ZrSi2 in #63 by r2SCAN => resistivity ρ at 300 K 17.1 μΩ-cm; vs experiment: resistivity = 35 μΩ cm